Task: estimate the LDA result for the (001) Fe surface (space group Fm3̄m) (3.4 Å film) (remark: doubtful).
Answer: maximum local spin moment 2.566 μB

Task: estimate the WC result for W on the K site in cubic KTaO₃ (1 in 8) (remark: doubtful: the moment doesn't fit the electron count, so bands are partly filled on this k-mesh).
Answer: net magnetic moment of the simulation cell (spin only) 3.798 μB and maximum local spin moment 2.547 μB

Q: What does rev-vdW-DF2 give for AgCu2PS4 (space group Pmn21)?
A: The calculated largest energy gap near the Fermi level is 0.895 eV and the calculated E_gap (HOMO-LUMO) is 0.895 eV.

Task: estimate the HSE06 result for the (001) Hf₂Ir surface (space group I4/mmm) (5.2 Å film).
Answer: calculated band gap 0.00 eV

Task: estimate the PET-MAD-S 1.6 (machine-learned potential) result for Pd₄Ge (space group Cmmm).
Answer: atomic volume 15.8 Å³ per atom

Q: What does HSE06 give for the (10-10) surface of Mg5Cu (space group P-62m) (4.6 Å film) (remark: doubtful)?
A: The average DOS within approximately ±0.2 eV of the Fermi level is 0.437 states/eV per atom.

Q: What does r2SCAN+D3(BJ) give for a nanosheet of ordered W₀.₅Mo₀.₅SeTe (space group Cm) (2 layers)?
A: The calculated band gap is 1.14 eV.

Q: What does PBEsol give for the (11-20) surface of Pb2Cd2SnSe5 (space group R-3m) (6.3 Å film)?
A: The surface energy σ is 0.48 J m⁻².

Q: What does TM give for the (010) SrAl₂TiO₆ surface (space group C2/c) (11.0 Å film) (remark: doubtful: it includes the strain energy of another functional's geometry)?
A: The surface energy σ is 2.13 J m⁻².

Q: What does PBEsol give for the (110) V₄Fe₅Ga surface (space group P4/mmm) (8.0 Å film)?
A: The magnetization M is 0.00 Bohr magnetons per atom.

Task: estimate the r2SCAN result for Ge on the Si site in Cu₂HgSiS₃Te (space group Cm) (1 in 4).
Answer: a 8.036 Å, lattice parameter b 7.981 Å, cell parameter along the c axis 6.592 Å, average distance from the dopant site to its 3 nearest neighbors 2.267 Å and relative variation of the volume per atom 0.765 %

Q: What does r2SCAN+rVV10 give for a neutral Mn self-interstitial in MnI₄ (space group P1̄) (30-atom cell)?
A: The net magnetic moment of the simulation cell (spin only) is 25 μB and the maximum local spin moment is 4.225 μB.

Q: What does HSE06 give for Sn on the Ge site (next to 2 Ge and 2 Si) in ordered Si₀.₅Ge₀.₅ (space group P4̄m2) (1 in 32)?
A: The a is 3.937 Å, the cell parameter along the c axis is 11.13 Å, the average distance from the dopant site to its 4 nearest neighbors is 2.556 Å and the relative variation of the volume per atom is 0.748 %.

In the lab, ZnSe0.5Te0.5 (alloy, F-43m) shows a band gap of 2.12 eV.
Task: estimate the mBJ result for ordered ZnSe₀.₅Te₀.₅ (space group Pmm2).
Answer: calculated largest energy gap near the Fermi level 2.035 eV and calculated E_gap (HOMO-LUMO) 2.035 eV

Q: What does r2SCAN give for a neutral Te vacancy (site 2 of 2) in Y4AsTe3 (space group Cmmm) (32-atom cell, from the pure elements)?
A: The E_form is 3.85 eV.

Q: What does PBEsol give for the (110) high-pressure orthorhombic FeP₄ surface (8.9 Å film)?
A: The conduction band minimum below the vacuum level is 4.79 eV.

Task: estimate the SG4 result for CsCl-type PdIn.
Answer: average DOS within approximately ±0.4 eV of the Fermi level 0.341 states/eV per atom

Task: estimate the M11 result for a neutral Ni vacancy in Pd3NiS4 (space group P42/m) (32-atom cell) (remark: doubtful).
Answer: net magnetic moment of the simulation cell (spin only) 0.000 μB

Task: estimate the BEEF-vdW result for a neutral vacant Ga site (site 1 of 6) in Ga₆P₃As₂Sb (space group Pm) (24-atom cell, from the pure elements) (remark: doubtful: it includes the strain energy of another functional's geometry).
Answer: E_form 3.16 eV

Task: estimate the r2SCAN result for Ag₄Al₃ (space group Cm).
Answer: closest atom–atom distance 2.732 Å

Q: What does HSE06 give for the (100) ordered CsCl₀.₇₅Br₀.₂₅ surface (space group I4/mmm) (7.0 Å film)?
A: The surface energy σ is 0.08 J m⁻².

Q: What does vdW-DF give for a neutral Se interstitial in ZrSe2Br2 (space group C2/m) (30-atom cell, from the pure elements) (remark: doubtful: it includes the strain energy of another functional's geometry)?
A: The E_form is 1.61 eV.

Q: What does r2SCAN give for CsHgInCl₆ (space group P312)?
A: The electron effective mass is 0.77 m0.

Task: estimate the r2SCAN result for a neutral C vacancy (site 3 of 3) in ZrTi7C4 (space group Pm) (36-atom cell, from the pure elements).
Answer: E_form 3.24 eV